## ScFe6Ga6 in Immm, #71
DFT-PBEsol results
mean spin polarisation of a current that phonons alone scatter: 50 %
largest spin polarisation along any direction of a current that phonons alone scatter: 72 %
size of the mean spin polarisation of a current that phonons alone scatter: 50 %
phonon-limited resistivity at 300 K along the best direction: 11.68 μΩ cm

## Sc2AsTe in P63/mmc, #194
DFT-PBEsol results
resistivity at 300 K: 25 μΩ cm

## BaAgGa6 in P4/mmm, #123
anisotropic Eliashberg theory in r2SCAN results
superconducting temperature by anisotropic Eliashberg theory in r2SCAN, with any correction for spin-orbit coupling: 1.4 K

## DyCu3S3 in R-3, #148
DFT-HSE06 results
remark: 4f levels left out
theoretical band gap: 2.2 eV
lab value: DyCu3S3 (trigonal, P-3): band gap 1.6 eV (conductivity)